formula & system & theory & remark & E$_{onset}$ (O K-edge, σ = 0.25 Mb) [eV] & O K-edge XAS intensity-weighted average energy (IWAE, 528–548 eV) [eV] & position of the 1st of 3 absorption peaks at the O K edge [eV] & position of the 2nd of 3 oxygen K-edge absorption peaks [eV] & E$_{peak}$ (O K-edge absorption, peak 3 of 3) [eV] \\
\hline
amorphous InGaZnO4 (cooled at 270 K/ps) & O atom (neighbours Ga at 1.90 Å (which has 5 O), Zn at 1.98 Å (4 O), Zn at 2.05 Å (4 O), In at 2.19 Å (5 O)), defect-free, quenched sample 1, 1 eV broadening, energy scale calibrated to ZnO's measured peak & LAK with a full core hole on r2SCAN geometries & such values missed their lab check; a learned potential made the glass & 532.16 & 538.56 & 534.5 & 536.5 & 539.4 \\